Computed values

compound	symmetry	system	functional	average O–B bond length (2 bonds) for the defect O atom farther from its nearest B [Å]	average O–B bond length (2 bonds) for the defect O atom closer to its nearest B [Å]
h-BN	P63/mmc	O on N's site next to O on N's site, at the measured lattice, charge 0, C1 symmetry	hybrid DFT (HSE06)	1.378	1.379